compound & space group & system & observed & functional & remark & electron affinity [eV] \\
\hline
CuPt-ordered InAlP$_{2}$(11-20) & - & 10.0 Å film & - & DFT (PBEsol) & - & 4.5 \\
InAl2As2Sb & Imm2 & (100) surface, 8.4 Å film & - & r2SCAN+D3(BJ) & - & 4.0 \\
LaSO(110) & Cmce & 8.0 Å film & - & DFT (PBEsol) & - & 1.7 \\
cubic GeTe(100) & Fm-3m & 6.0 Å film & GeTe (R3m): electron affinity 4.2 eV (2e+20 carriers per cm³, from Al-Al2O3-GeTe junction, tunnelling) & DFT (PBEsol) & - & 3.5 \\
4H-SiC(10-10) & - & 10.7 Å film, hydrogen-capped & - & DFT-LDA & - & 2.6 \\
SnGeSSe$_{3}$ & - & 2D sheet & - & HSE06 hybrid DFT & doubtful & 5.4 \\
ferroelectric LiNbO$_{3}$(11-20) & R3c & 7.7 Å film & LiNbO3 (R3c): electron affinity 1.5 eV & DFT (PBEsol) & - & 4.3 \\
Sn2S3Se & - & neutral Se vacancy in a sheet, 36-atom cell & - & DFT (PBE) & - & 5.1 \\
HfSSe & P2/m & 2D sheet, 1 layer & - & PBE+D3(BJ) & - & 5.1 \\
ScInO$_{3}$(0001) & R-3 & 14.2 Å film & - & DFT (PBEsol) & - & 3.1 \\
wurtzite BN(11-20) & - & 6.4 Å film & BN (cubic, F-43m): electron affinity -0.3 eV & HSE06@PBE & - & 2.3 \\
body-centered tetragonal ZnO(100) & - & 11.1 Å film & ZnO (P63mc): electron affinity 4.45 eV & HSE06@PBE & - & 4.5 \\
TiPtSe$_{2}$Te$_{2}$ & - & 2D sheet & - & rSCAN & doubtful & 4.6 \\
KNa2SbS4 & I-42m & (001) surface, 7.8 Å film & - & HSE06@PBE & - & 3.5 \\
ScP & P63/mmc & (11-20) surface, 7.4 Å film & - & r2SCAN meta-GGA & - & 4.2 \\
Ge$_{4}$TeSe$_{3}$ & - & 2D sheet & - & PBE0@PBE & - & 2.8 \\
Na3As-type Rb3As & P63/mmc & (0001) surface, 5.4 Å film & - & WC & - & 0.6 \\
Al$_{2}$PAs(11-20) & R3m & 7.9 Å film & - & DFT-LDA & - & 4.6 \\
GaB$_{2}$N$_{2}$As(010) & Cm & 6.0 Å film & - & DFT-LDA & doubtful: the cells may differ in a second way, such as a distortion that only some of them made, so their differences needn't come from the stated change & 4.0 \\
Mg$_{2}$CdZnS$_{4}$(11-20) & R-3m & 3.7 Å film & - & DFT (PBEsol) & - & 3.6 \\
CdZn4Se5 & R3m & (11-20) surface, 6.2 Å film & - & r2SCAN meta-GGA & - & 3.8 \\
Sc$_{3}$Al$_{2}$N$_{5}$(100) & C2/m & 13.9 Å film & - & HSE06+D3(BJ) & - & 3.0 \\
Sn$_{2}$PtSSe$_{5}$ & Cm & 2D sheet, 2 layers & - & DFT (PBE) & doubtful & 4.6 \\
Cd$_{3}$ZnTe$_{4}$(010) & Cm & 6.8 Å film & - & DFT (PBEsol) & - & 3.5 \\